Calculated properties

low-density a-InGaZnO<sub>4</sub> model with ρ = 5.24 g·cm⁻³, O atom (bonded to 1 In, 1 Ga and 1 Zn; 2.87 Å from the defect) at an O vacancy holding one H (charge -1; as H on metal; the missing O was bonded to 1 Ga and 2 Zn; nearest metals Zn at 1.6 Å, Ga at 1.7 Å, Zn at 2.1 Å, Zn at 2.8 Å and Zn at 3.7 Å)
functional: HSE06 on r2SCAN geometries
remark: such values missed their lab check; a learned potential made the glass; it may ionize in a larger cell; metals trap two of the electrons, and in HSE06 such forms are almost never as stable as charge +1
¹⁷O quadrupolar coupling constant C_Q: 5.14 MHz